[DFT-r2SCAN] Pd6GaSe2 (I4mm): D_calc = 9.37 g/cc, energy relative to competing phases = 35 meV/atom, atomisation energy per atom = 3.98 eV per atom, DOS(EF) = 0.44 per eV per atom
[DFT-r2SCAN] YNiBC (P4/nmm): D_calc = 5.88 g/cc, energy relative to competing phases = -23 meV/atom, atomisation energy per atom = 6.24 eV per atom, DOS(EF) = 0.16 per eV per atom